Computed values

compound  space group  functional  result
SrLi2S2  I4_1/amd, #141  HSE06  calculated energy gap 4.0 eV
IrPt6Ag3  P3m1  MACE-MPA-0 (machine-learned potential)  mean atomic volume 16 Å^3/atom
BaPdPb3  I4mm  HSE06  E_f -0.6 eV atom⁻¹
CI3F3Si  C2/m, #12  HSE06+D3  mass per unit volume 3.171 g/cm3; average nearest-neighbor distance ⟨dNN⟩ 1.823 angstrom; unit-cell parameter a 12.68 angstrom; lattice constant b 10.90 angstrom; length of lattice vector c 7.344 angstrom; interaxial angle β in the conventional cell 99.69 °